Simulation summary

MnCo3Al4 [P4/mmm] by WC => magnetic moment 0.23 μB/atom
MnCoSe2 [P-4m2] by MVS => magnetic moment 1.59 μB/atom
IrCo8 [I4/mmm] by HSE06 => magnetic moment 1.82 μB/atom
Co3Zn [R-3m] by PBEsol => magnetic moment 1.10 μB/atom
Mn3Ga4 (10-11) [R-3m], 7.1 Å slab by r2SCAN => magnetic moment 1.56 μB/atom
BaRhTeO6, (11-20) film, with a thickness of about 8 Å, orientation given in the ordered crystal's own axes by r2SCAN => magnetic moment 0.11 μB/atom
Ni8CuAg5 [Amm2] by PBEsol => magnetic moment 0.31 μB/atom
Co4NiAl3 [Cmmm] by PBEsol => magnetic moment 0.21 μB/atom
Cs2TlMnCl6, (110) film, thickness: approx. 8 Å, indexing: ordered cell, substitution: F for outermost Cl by r2SCAN => magnetic moment 0.40 μB/atom
beta-Co2P2O7 (110), 15.0 Å slab by LDA+U => magnetic moment 0.55 μB/atom
Mg5VO6 [C2/m] by r2SCAN => magnetic moment 0.25 μB/atom
Fe8Zn (110) [I4/mmm], 11.9 Å slab by optPBE-vdW => magnetic moment 2.19 μB/atom
Co2PtNi2 [C2/m] by HSE06 => magnetic moment 1.20 μB/atom
Ru3Co4Cu [Cm] by HSE06 => magnetic moment 1.19 μB/atom
Fe5Ag4Ni [Pmmm] by HISS => magnetic moment 1.67 μB/atom
VGeO4 (110) [I41md], 4.4 Å slab by PBEsol => magnetic moment 0.16 μB/atom
WFePt2 [P4/mmm] by r2SCAN+rVV10 => magnetic moment 0.88 μB/atom
CoPt2Ni3 [Cm], (010) surface, 7.9 Å film by r2SCAN+rVV10 => magnetic moment 0.90 μB/atom
MnAsSe, (001) film, with a thickness of about 8 Å, orientation given in the ordered crystal's own axes by HSE06 => magnetic moment 0.94 μB/atom
TiNbMnRu (110) [F-43m], 4.3 Å slab by r2SCAN+rVV10 (remark: doubtful) => magnetic moment 0.72 μB/atom
CrAu8Ag2 [P-1], (001) surface, 15.1 Å film by r2SCAN (remark: not the ground state) => magnetic moment 0.39 μB/atom
MnFe2Ni (110) [P4mm], 6.9 Å slab by HSE06 => magnetic moment 2.66 μB/atom
Mg4TiIn [Amm2] by vdW-DF => magnetic moment 0.27 μB/atom
Ni5Al [Pmmn], (010) surface, 11.1 Å film by LDA => magnetic moment 0.24 μB/atom